Formula, Space group, Case, Functional, Remark, Result
"GaN(10-10) with one OH on each top Ga and one H on each top N, after 1.0 OH per nm² are replaced by F", -, 0.99 nm^2 surface supercell, HSE06//r2SCAN+rVV10, -, "change in vacuum level on surface modification, aligned to the potential in the slab interior 0.23 eV"
"Bi-doped GaN (P63mc, 2.78% of N sites substituted, 1.2×10²¹ cm⁻³)", -, "periodic charge-neutral doping, pristine r2SCAN lattice constants, SOC not included", HSE06 on r2SCAN geometries, not checked against measurements, dopant-induced VB edge shift (host-core reference) -0.152 eV; VBM spectral weight 80 %; VBM weight on Bi 0.9 %; EC(doped) − EC(undoped) with the host cores aligned 0.003 eV; Bloch character retained by the conduction band edge 92 %; Bi contribution to the conduction band minimum 0.9 %
clean anatase (101) face of TiO2, -, "reaction SiH2Cl2 → SiH2Cl* + Cl* (dissociative adsorption), slab area 1.16 nm² per cell", rev-vdW-DF2//r2SCAN+rVV10, not checked against measurements, "pre-reaction adsorption energy (negative = energetically favorable) -0.63 eV; reaction energy referenced to the separated reactants, for the most favourable site found -1.30 eV"
non-crystalline Ga2O3, -, "Ga atom (bonded to 4 O at 1.84 to 1.89 Å) (the lower in coupling of 2 such), defect-free, melt-quenched sample 7", HSE06 on r2SCAN geometries, such values missed their lab check; a learned potential made the glass, ⁷¹Ga QCC (C_Q) -5.5 MHz
hexagonal La2O3, "P-3m1, no. 164", "O interstitial, net spin moment: 1 μB for charge -1, 0 μB for charge -2", HSE06, one charge is never the lowest (negative U); such values missed their lab check, "ΔE_rel at q = -1, initial geometry q = -2 1.17 eV; Huang–Rhys factor in charge state -1, starting from the geometry of charge state -2 45; ħω_eff, charge state q = -1, along the -1/-2 configuration coordinate 22 meV; ΔE_rel at q = -2, initial geometry q = -1 1.36 eV; Huang–Rhys factor in charge state -2, starting from the geometry of charge state -1 51; ħω_eff, charge state q = -2, along the -1/-2 configuration coordinate 23 meV"
clean (2×2)-reconstructed InAs(111)B surface, -, "neutral Al atom on In's site, periodic surface cell, 1.92 nm²", r2SCAN+rVV10, this method missed its lab check, "ΔE_seg from layer 6 to layer 2, negative when the atom prefers layer 2 -0.07 eV; E_seg(6→4), negative = favourable 0.09 eV"
o-HfO2, "Pca2_1, no. 29", "Zr atom occupying a Hf lattice site adjacent to a C atom occupying an O lattice site, charge -1, spin 1/2, on the O site with 4 Hf at a mean 2.18 Å, about C1 symmetry, nucleus: Hf with 6 O at 2.08 to 2.31 Å and 1 C at 2.22 Å, 2.22 Å from the atom with the most spin", PBEsol on HSE06 geometries, this charge is never the stable one; the electron may be partly the host's own; the isotropic part lacks core polarization, isotropic hyperfine coupling constant of ¹⁷⁷Hf 62.0 MHz; ¹⁷⁷Hf dipolar HFC A_dip (A∥ = A_iso + 2A_dip) 10.9 MHz
Bi monomer at an A step (square microfacet) on Au(111), -, -, PBEsol, the same calculation in r2SCAN+rVV10 missed its lab check on metal adatoms, "adsorption energy of the adatom attached to the step from the lower terrace, free-atom reference (negative = bound) -4.015 eV"